KAl2SbO6 (C2/m) | r2SCAN meta-GGA | computed band gap 4.4 eV